First-principles data

gas-phase reaction Rh(acac)(C4H6) → Rh(acac) + butadiene, C4H6: butadiene, acac: acetylacetonato / PBE0-D3(BJ) / shortest Rh-C distance to the leaving ligand in the reactant: 2.066 Å / longest Rh-C distance to the leaving ligand in the reactant: 2.110 Å / total Wiberg-Mayer bond order to the leaving ligand: 2.04 / Bader charge on the leaving ligand in the reactant: -0.09 e / electronic dissociation energy to unrelaxed fragments: 467 kJ/mol
a-Si₂N₂O with coverages of 1.7 nm⁻² for NH₂, 3.4 nm⁻² for OH and 3.4 nm⁻² for NH, etch step (*NH)2(*O)SiF + H2O(g) → (*NH)(*O)SiF(OH) + *NH2 (H2O breaking the Si-N back bond), initial-state bond distances at the Si site: 1.59 Å to F, 1.64 Å to O, 1.69 and 1.71 Å to N, with the 1.71 Å bond breaking, surface cell of 1.18 nm² / transition-state theory on rev-vdW-DF2//r²SCAN+rVV10 (remark: r2SCAN+rVV10 missed its lab check on barriers; its edge-sharing tetrahedra may be unusually reactive; one patch of a glass that a learned potential made; one site of one small amorphous model; the surface is metastable, as it has a lower form) / log10 of the rate of crossing the barrier in s⁻¹ (from the gas at 1 Torr, per free site, 25 °C): -11.3 / log10 of the rate of crossing the barrier in s⁻¹ (from the gas at 1 Torr, per free site, 250 °C): -5.7 / log10 of the rate of crossing the barrier in s⁻¹ (from the gas at 1 Torr, per free site, 600 °C): -2.6 / log10 of the rate constant of crossing the barrier in s⁻¹ (from the adsorbed state, 25 °C): -7.7 / log10 of the rate constant of crossing the barrier in s⁻¹ (from the adsorbed state, 250 °C): 0.9 / log10 of the rate constant of crossing the barrier in s⁻¹ (from the adsorbed state, 600 °C): 5.5
SiH₂I₂ on clean Si₀.₅Ge₀.₅(100)-p(2×2) with buckled dimers, undissociated, 0.82 molecules/nm² / r²SCAN+rVV10 (remark: one random arrangement of the alloy; at best metastable, as a reacted form is lower in r2SCAN+rVV10) / deformation energy of the surface: 0.12 eV / deformation energy of the adsorbate: 0.04 eV / interaction energy of the deformed adsorbate and surface: -0.96 eV / nonlocal dispersion term of the adsorption energy: -0.36 eV / zero-point energy change on adsorption: 0.00 eV / highest harmonic wavenumber of the adsorbate: 2284 cm-1
surface reaction SiF₂I* → SiFI* + F* on the Ni-terminated δ-Ni₂Si(100) surface (axes b < a < c) / optB88-vdW//rev-vdW-DF2 (remark: not checked against measurements; a bond is so stretched that an adsorbate may be little more than its pieces; an adsorbate has partly split) / reaction energy (each species adsorbed separately): 0.67 eV
anatase TiO₂ (001) (bulk I41/amd, free-standing slab, 2 cation layers), clean surface / PBEsol on r²SCAN+rVV10 geometries (remark: not checked against measurements; these methods wrongly put other TiO2 phases below rutile) / energy relative to the bulk rutile (P42/mnm) phase: 885.9 meV per cation / energy of the crystal that it was cut from relative to the bulk rutile (P42/mnm) phase: -63.4 meV per cation
hexagonal Pd₂Si [#189], Pd vacancy, Pd 3f site / r²SCAN + defect scattering theory (remark: not checked against measurements; the crystal distorts easily, so it may depend on the cell; may depend on the cell's size) / residual resistivity in the dilute limit (averaged over directions): 13.8 μΩ cm per at.% / residual resistivity in the dilute limit (along a): 15.0 μΩ cm per at.% / residual resistivity in the dilute limit (along c): 11.5 μΩ cm per at.%
polar orthorhombic (Pca21) ZrO2 with Fe on 18.8% of the cation sites and compensating vacancies on 4.69% of the O sites, stress-free, one quasi-random Zr26Fe6O61 cell, uniform polarization reversal with oxygen crossing the cation planes, through Pbcm / r²SCAN+rVV10 / volume per cation site (at the transition state): 32.52 Å³ / calculated band gap (at the transition state): 1.51 eV
HCOOH adsorbed on amorphous Al2O3 with 7.2 F per nm², coverage 0.90 per nm², intact / r²SCAN+rVV10 (remark: one small patch, and a learned potential made the glass; the surface is metastable, as it has a lower form) / net Bader charge on the adsorbate: 0.00 e / vacuum level shift on adsorption: -0.97 eV